First-principles data

reaction TiCp2* → Ti(Cp)* + (Cp)* on Si/Ti-terminated C54-TiSi2(131) (axes a < b < c) by harmonic transition-state theory on RPBE//rev-vdW-DF2 (remark: an adsorbate's ring lies on the surface, and has nearly left its metal) → log₁₀ of the forward rate constant kf (s⁻¹) at 200 °C 6.2, log₁₀ of the forward rate constant kf (s⁻¹) at 300 °C 7.4, log₁₀ of the forward rate constant kf (s⁻¹) at 400 °C 8.2
the reaction SiH3Cl* → SiH2Cl* + H* on Si-terminated Mo3Si(110) precovered with 3.7 PF3 per nm², 1.35 nm² cell by harmonic transition-state theory on optB88-vdW//rev-vdW-DF2 (remark: the same calculation in rev-vdW-DF2 missed its lab check on clean surfaces' barriers; the layer rearranges into a higher form than its reference, and a lower one may exist) → log₁₀ of the forward rate constant kf (s⁻¹) at 200 °C 11.1, log₁₀ of the forward rate constant kf (s⁻¹) at 300 °C 11.5, log₁₀ of the forward rate constant kf (s⁻¹) at 400 °C 11.8, log10 kb (s⁻¹ per site, unit coverages) at 300 °C 9.8, decadic logarithm of the reactive sticking coefficient at 300 °C in the absence of blocking by the layer 0.0
hydrogen abstraction from CH3CH2OH* by acac*, yielding CH3CH2O* and Hacac*, on Pt(111), Hacac: acetylacetone (enol), acac: acetylacetonate by harmonic transition-state theory on optB88-vdW//rev-vdW-DF2 (remark: the same calculation in rev-vdW-DF2 missed its lab check on barriers) → log10 of the forward rate constant in s⁻¹ at 200 °C, per site at unit coverages 9.7, log10 of the forward rate constant in s⁻¹ at 300 °C, per site at unit coverages 10.2, log10 of the forward rate constant in s⁻¹ at 400 °C, per site at unit coverages 10.5, log10 kb (s⁻¹ per site, unit coverages) at 300 °C 13.1
the reaction CH3CH2I* → C2H5* + I* on Ir(111) precovered with 7.8 Cl per nm², 1.03 nm² cell by harmonic transition-state theory on rev-vdW-DF2 (remark: this method missed its lab check on clean surfaces' barriers; the barrier may be too high, as the path starts above the reactants' lowest state; the layer rearranges into a higher form than its reference, and a lower one may exist; the search may have missed a lower arrangement of the layer; a lower path, on which other bonds change too, may exist) → log₁₀ of the forward rate constant kf (s⁻¹) at 200 °C -3.9, log₁₀ of the forward rate constant kf (s⁻¹) at 300 °C -1.0, log₁₀ of the forward rate constant kf (s⁻¹) at 400 °C 1.1, decadic logarithm of the reactive sticking coefficient at 300 °C in the absence of blocking by the layer -14.2
RuCl2(CO)3* + AlCl2* → RuCl(CO)3* + AlCl3* step on the (110) surface of RuAl with mixed Al/Ru termination by harmonic transition-state theory on RPBE//rev-vdW-DF2 (remark: the saddle has no imaginary mode on a rigid slab) → log10 of the forward rate constant in s⁻¹ at 200 °C, per site at unit coverages 8.7, log10 of the forward rate constant in s⁻¹ at 300 °C, per site at unit coverages 9.4, log10 of the forward rate constant in s⁻¹ at 400 °C, per site at unit coverages 9.8, log10 kb (s⁻¹ per site, unit coverages) at 300 °C 5.7
the reaction N2H4* → NH2NH* + H* on Rh(100) by harmonic transition-state theory on optB88-vdW//rev-vdW-DF2 (remark: the same calculation in rev-vdW-DF2 missed its lab check on barriers) → log₁₀ of the forward rate constant kf (s⁻¹) at 200 °C 6.4, log₁₀ of the forward rate constant kf (s⁻¹) at 300 °C 7.5, log₁₀ of the forward rate constant kf (s⁻¹) at 400 °C 8.4, log10 kb (s⁻¹ per site, unit coverages) at 300 °C 3.3, log10 of the reaction probability per incident gas molecule at 300 °C 0.0
MoOF4(a) → MoF4(a) + O(a) on the Mo(110) surface with a preadsorbed oxygen density of 10.7 atoms/nm², 1.12 nm² cell by harmonic transition-state theory on rev-vdW-DF2 (remark: this method missed its lab check on clean surfaces' barriers; the layer rearranges into a higher form than its reference, and a lower one may exist; an adsorbed state may be short-lived; the layer has a lower arrangement that the search missed; may be too fast, as any rise to the separated fragments isn't counted) → log₁₀ of the forward rate constant kf (s⁻¹) at 200 °C 3.8, log₁₀ of the forward rate constant kf (s⁻¹) at 300 °C 5.3, log₁₀ of the forward rate constant kf (s⁻¹) at 400 °C 6.4
reaction Ru(cymene)(chd)* → Ru(cymene)* + chd* on Ru(10-15) precovered with 5.9 NH per nm², 1.69 nm² cell, chd: 1,3-cyclohexadiene, cymene: p-cymene by harmonic transition-state theory on optB88-vdW//rev-vdW-DF2 (remark: the same calculation in rev-vdW-DF2 missed its lab check on clean surfaces' barriers; the layer rearranges into a higher form than its reference, and a lower one may exist; an adsorbate's ring lies on the surface, and has nearly left its metal; an adsorbed state may be short-lived; the search may have missed a lower arrangement of the layer; may be too fast, as any rise to the separated fragments isn't counted) → log₁₀ of the forward rate constant kf (s⁻¹) at 200 °C 11.8, log₁₀ of the forward rate constant kf (s⁻¹) at 300 °C 12.1, log₁₀ of the forward rate constant kf (s⁻¹) at 400 °C 12.3